Simulation summary

When the ligand transfer F* + HI → I* + HF, which hands I to a top Zn atom (originally bonded to 4 F and 1 O) on fluorinated (10-10)-oriented wurtzite ZnO, fluorine areal density 11.9×10¹⁴ cm⁻² (1.34 nm² cell) is calculated with HSE06-D3(BJ)//r²SCAN+rVV10 (remark: not checked against measurements; the surface is metastable, as it has a lower form), the ΔE of the deepest bound state found vs. the separated reactants is -1.60 eV and the reaction energy from the most stable bound state found to the separated products is 0.48 eV.